According to PBE, Cd2Hg2S3Se (space group Pmm2) has a shear modulus (Hill average) of 15.56 GPa, a Young's modulus (Hill average) of 42.26 GPa, a Poisson's ratio (Hill average) of 0.358, a longitudinal speed of sound in a polycrystal of 3.408 km/s, a transverse speed of sound in a polycrystal of 1.602 km/s and an elastic Debye temperature of 178.0 K.

At the PBE level, the (0001) surface of B6As (space group R-3m) (7.9 Å film) (remark: doubtful: it includes the strain energy of another functional's geometry) shows a surface energy of 2.54 J/m².

According to MS2, Bi replacing Se (site 1 of 2) in Cd3S2Se (space group Cm, no. 8) (x_Bi = 16.7%) (remark: doubtful: a missing or small moment may come from starting with too little spin, or none) has a theoretical widest gap near the Fermi level of 0.349 eV and a theoretical gap between filled and empty levels of 0.000 eV.

At the PBEsol level, the NbVO5(010) surface (space group Cm, no. 8) (thickness t = 7.4 Å) shows a surface energy of 0.47 J/m².